Computed values

ordered Hf0.8Zr0.2S2 [P-3m1], vanadium substitutional on Hf (site 1 of 2), substituted fraction x = 1/12; r2SCAN+D3(BJ)-ATM; total magnetic moment per cell: 1 μB; maximum site-projected spin moment: 1.200 μB
In2AlBAs4 [Amm2], Si substituting for B, 1 in 4; r2SCAN (remark: doubtful: the moment doesn't fit the electron count, so bands are partly filled on this k-mesh); total magnetic moment per cell: 0.629 μB; maximum site-projected spin moment: 0.082 μB
Ru3Ir2Co5 [P3m1], Fe substitutional on Co (site 1 of 5), Fe doping level: 20%; PBEsol (remark: doubtful); total magnetic moment per cell: 9.188 μB
Ti2VO6 [P42/mnm], neutral H interstitial, supercell size: 36 atoms; GAM; total magnetic moment per cell: 5 μB; maximum site-projected spin moment: 1.160 μB
In7AlAs5Sb3 [Pm], neutral In vacancy (site 7 of 7), 32-atom cell; r2SCAN+D3(BJ)-ATM (remark: doubtful); total magnetic moment per cell: 0.499 μB; maximum site-projected spin moment: 0.059 μB
NaRaIrH6 [F-43m], neutral Ir-on-Na antisite defect, supercell size: 36 atoms; PBEsol; total magnetic moment per cell: 1.997 μB; maximum site-projected spin moment: 1.641 μB
RbKAuBi [Ama2], Sn substitutional on Bi, substituted fraction x = 1/8; r2SCAN; total magnetic moment per cell: 0.999 μB; maximum site-projected spin moment: 0.226 μB
Co2Ga2Sn [P-3m1], neutral Ga vacancy, 30-atom cell; HISS (remark: doubtful); total magnetic moment per cell: 15.98 μB; maximum site-projected spin moment: 1.795 μB